Calculated properties

Calculations on P replacing N (PN) in FeNNi$_2$Pd in P4/mmm (1/6 substitution) with DFT-PBEsol yield an a-axis length of 3.799 Å, a lattice constant c of 3.820 Å, an average bond length at the dopant site (6 nearest neighbors) of 2.143 Å and a lattice volume change on a per-atom basis of 3.222 %.